Computed values

crystal; space group; case; functional; result
B5P2AsSb2; C2; (100) surface, 11.5 Å film; SG4; calculated lowest direct band-gap energy E_dir 0.471 eV
Cu3AsS4; P-43m; -; r²SCAN; electronic DOS in a window of about ±0.4 eV centered on the Fermi energy 0.349 states/eV per atom